Simulation summary

Within DFT (PBE), hexagonal Li3Sb [P63/mmc] is found to have a crystal density of 3.00 g cm⁻³, a decomposition energy ΔEd (compound minus competing phases) of -73 meV/atom and a cohesive energy of 2.52 eV/atom. Measurements on Li3Sb (P63/mmc) find a density of 2.96 g/cm³ (α, Na3As type, high-temperature modification).
Within DFT (r2SCAN), PdBeSi [P-62m] is found to have a crystal density of 6.26 g cm⁻³, a cohesive energy of 4.25 eV/atom and a total density of states (TDOS) at EF of 0.44 per eV per atom.
Ne₂MoS₂ [#164] was studied in r2SCAN+rVV10, where its crystal density equals 3.55 g cm⁻³, its decomposition energy ΔEd (compound minus competing phases) equals 15 meV/atom and its cohesive energy equals 3.04 eV/atom.
Within DFT (r2SCAN), KLiF₂ [#123] is found to have a crystal density of 2.49 g cm⁻³, a decomposition energy ΔEd (compound minus competing phases) of 123 meV/atom and a cohesive energy of 3.97 eV/atom.